First-principles data

When cyclo[C(CH2CH2)CHCHCHCH]_ads → cyclo[C(CHCH2)CHCHCHCH]_ads + H_ads at the ruthenium (10-11) surface is calculated with harmonic transition-state theory on rev-vdW-DF2 (remark: this method missed its lab check on barriers), the 200 °C forward rate constant, log10(k/s⁻¹) is 11.3, the 300 °C forward rate constant, log10(k/s⁻¹) is 11.6, the 400 °C forward rate constant, log10(k/s⁻¹) is 11.9 and the log10 of the reverse rate coefficient in s⁻¹ per surface site at 300 °C, for unit coverages of the reacting species is 3.9.
When dissociation of adsorbed OH into H* and O* on Rh(111) at an O precoverage of 7.9 nm⁻² (in-plane cell area 1.01 nm²) is calculated with harmonic transition-state theory on RPBE//rev-vdW-DF2 (remark: the layer rearranges into a higher form than its reference, and a lower one may exist; the search may have missed a lower arrangement of the layer), the 200 °C forward rate constant, log10(k/s⁻¹) is -1.6, the 300 °C forward rate constant, log10(k/s⁻¹) is 1.0, the 400 °C forward rate constant, log10(k/s⁻¹) is 2.8 and the log10 of the reverse rate coefficient in s⁻¹ per surface site at 300 °C, for unit coverages of the reacting species is 4.9.
When the reaction C2H2* → 2 CH* on Ir(111) precovered with 7.8 CH per nm² (in-plane cell area 1.03 nm²) is calculated with harmonic transition-state theory on RPBE//rev-vdW-DF2 (remark: the barrier may be too high, as the path starts above the reactants' lowest state), the 200 °C forward rate constant, log10(k/s⁻¹) is 0.1, the 300 °C forward rate constant, log10(k/s⁻¹) is 2.4, the 400 °C forward rate constant, log10(k/s⁻¹) is 3.9 and the log10 of the reverse rate coefficient in s⁻¹ per surface site at 300 °C, for unit coverages of the reacting species is 1.4.
We ran harmonic transition-state theory on rev-vdW-DF2 on cyclo[CH(O)CH2CHCHCHCH]_ads → cyclo[CCH2CH(O)CHCHCH]_ads + H_ads at the molybdenum (110) surface (remark: this method missed its lab check on barriers) and found that its 200 °C forward rate constant, log10(k/s⁻¹) is 8.1, its 300 °C forward rate constant, log10(k/s⁻¹) is 9.0, its 400 °C forward rate constant, log10(k/s⁻¹) is 9.6 and its log10 of the reverse rate coefficient in s⁻¹ per surface site at 300 °C, for unit coverages of the reacting species is 4.7.
We ran harmonic transition-state theory on r2SCAN+rVV10//rev-vdW-DF2 on the reaction Cu(hfac)2* → Cu(CF3C(O)CC(CF3)O)(hfac)* + H* on Al-terminated θ-CuAl2(001) precovered with 21.9 Cu per nm² (1.83 nm² cell, hfac: hexafluoroacetylacetonate) (remark: the same calculation in rev-vdW-DF2 missed its lab check on clean surfaces' barriers; the surface itself rearranges; the layer rearranges into a lower form than its reference; it may split as it lands; counts from the reactant's rearranged layer; the layer is metastable; may be too fast, as any rise to the separated fragments isn't counted) and found that its 200 °C forward rate constant, log10(k/s⁻¹) is -2.9, its 300 °C forward rate constant, log10(k/s⁻¹) is -0.2 and its 400 °C forward rate constant, log10(k/s⁻¹) is 1.6.
When the decomposition of surface-bound CCCH2O to surface-bound CCCHO and hydrogen adatom on Cu(111) is calculated with harmonic transition-state theory on rev-vdW-DF2 (remark: this method missed its lab check on barriers), the 200 °C forward rate constant, log10(k/s⁻¹) is 3.5, the 300 °C forward rate constant, log10(k/s⁻¹) is 5.2, the 400 °C forward rate constant, log10(k/s⁻¹) is 6.5 and the log10 of the reverse rate coefficient in s⁻¹ per surface site at 300 °C, for unit coverages of the reacting species is 5.0.
When the reaction H2O* + Cl* → HCl* + OH* on Ni(111) is calculated with harmonic transition-state theory on RPBE//rev-vdW-DF2, the log10 of the forward rate constant in s⁻¹ at 200 °C, per site at unit coverages is 0.9, the log10 of the forward rate constant in s⁻¹ at 300 °C, per site at unit coverages is 3.0, the log10 of the forward rate constant in s⁻¹ at 400 °C, per site at unit coverages is 4.5 and the log10 of the reverse rate coefficient in s⁻¹ per surface site at 300 °C, for unit coverages of the reacting species is 12.4.
When CNH2(ads) → CNH(ads) + H(ads) on Si-terminated tetragonal MoSi2(112) is calculated with harmonic transition-state theory on rev-vdW-DF2 (remark: this method missed its lab check on barriers), the 200 °C forward rate constant, log10(k/s⁻¹) is 1.8, the 300 °C forward rate constant, log10(k/s⁻¹) is 3.8, the 400 °C forward rate constant, log10(k/s⁻¹) is 5.2 and the log10 of the reverse rate coefficient in s⁻¹ per surface site at 300 °C, for unit coverages of the reacting species is 2.3.